1. TiK2P2 [Ibam]: r2SCAN+rVV10 theoretical least direct gap 0.66 eV
2. InZr6Mg [P4/mmm]: DFT-r2SCAN shear modulus 49.3 GPa, Young's modulus 125 GPa, Poisson ratio 0.27, density 6.37 g/cm³, hydrostatic bulk modulus 90.4 GPa, universal anisotropy index 0.48
3. ordered NaHg0.5Zn0.5Br3 [R32]: r2SCAN+rVV10 volume 29.7 Å³/atom
4. Ga3Rh7 [C2/m]: DFT-r2SCAN interband ε2 (3 eV) 14, interband ε2 (5 eV) 6.3